DFT results

r2SCAN gives RaRuF6 (R-3m) an electric field gradient V<sub>zz</sub> at Ra of 9.08 ×10²¹ V/m², a Ra quadrupolar asymmetry parameter η<sub>Q</sub> of 0.01, an electric field gradient V<sub>zz</sub> at Ru of -26.8 ×10²¹ V/m², a Ru quadrupolar asymmetry parameter η<sub>Q</sub> of 0.07, a Ru quadrupolar coupling constant C<sub>Q</sub> (absolute value) of 298 MHz and a highest ν<sub>NQR</sub>(Ru) of 89.2 MHz.

r2SCAN predicts that Ti<sub>4</sub>Ta<sub>2</sub>Ge<sub>3</sub>C<sub>3</sub> (C2/c) has an electric field gradient V<sub>zz</sub> at Ta of 5.61 ×10²¹ V/m², a Ta quadrupolar asymmetry parameter η<sub>Q</sub> of 0.31, a Ta quadrupolar coupling constant C<sub>Q</sub> (absolute value) of 430 MHz and a highest ν<sub>NQR</sub>(Ta) of 91.2 MHz.